| Compound | Case | Theory | Remark | Result |
|---|---|---|---|---|
| InAs (F-43m) with B replacing 3.12% of the In atoms (5.6×10²⁰ cm⁻³) | neutral dopant in a periodic supercell, lattice parameters fixed at undoped r2SCAN+rVV10 values, -43m site symmetry | r2SCAN | not checked against measurements | average first-shell distance around boron 2.188 Å; off-site displacement of the boron atom 0.00 Å; average bond length of the replaced host atom before doping 2.634 Å |
| B-doped Si3Ge (P-4m2, 6.25% of Ge sites substituted, 7.5×10²⁰ cm⁻³) | ordered alloy, neutral dopants in a periodic supercell, undoped r2SCAN lattice parameters, -42m site symmetry | r2SCAN | not checked against measurements | average first-shell distance around boron 2.091 Å; off-site displacement of the boron atom 0.00 Å; average bond length of the replaced host atom before doping 2.396 Å |
| 4H-SiC (P63mc) with B on 0.781% of the Si sites (3.8×10²⁰ cm⁻³) | periodic array of neutral dopants, site beside 4 C (hexagonal), at the undoped r2SCAN lattice, site symmetry 3m | r2SCAN | not checked against measurements; another form is close in energy, and other methods may prefer it | average first-shell distance around boron 1.770 Å; minimum nearest-neighbour distance of B 1.760 Å; longest B nearest-neighbor bond length 1.773 Å; off-site displacement of the boron atom 0.01 Å; average bond length of the replaced host atom before doping 1.888 Å; average relative change in lattice parameter for an unconstrained cell -0.079 % |